First-principles data

Crystal  Symmetry  Case  Functional  Result
CoPtGe4(11-20) surface  R-3m, rhombohedral  d_slab = 6.1 Å  r2SCAN+rVV10  work function Φ 4.81 eV
UNi4In  F-43m, cubic  Ge atom occupying an In lattice site, 1 out of 4  LDA+SOC  density of electronic states g(E) within roughly 0.4 eV on either side of the Fermi level 1.396 states/eV per atom; maximum spin magnetic moment on a single atom 0.196 Bohr magnetons; maximum absolute local orbital moment 0.353 Bohr magnetons